We ran DFT-r2SCAN on Ba2BiNbO6 [I4/m] and found that its formation energy from the elements is -2.75 eV atom⁻¹.

When CuI (F-43m) is measured, the C44 is 18.2 GPa (sphalerite), the longitudinal speed of sound is 2.797 km/s (zincblende, single crystal, 300 K, Hill average of single-crystal constants, ultrasonic pulse) and the Debye temperature is 180 K. We ran DFT (LDA) on zinc-blende copper(I) iodide and found that its elastic constant C44 is 20.31 GPa, its ν (Hill average) is 0.396, its aggregate compressional wave velocity VP is 3.586 km/s, its polycrystalline shear wave velocity is 1.488 km/s and its Debye temperature ΘD from the average sound velocity is 170.7 K.

We ran HSE03 on MgMnC2O6 [R-3] and found that its net magnetic moment μ is 0.50 μB per atom.

When monoclinic aluminum niobate [C2/m] (-1% strain applied along the [001] axis) is calculated with DFT-PBEsol, the volume is 11.7 Å^3/atom.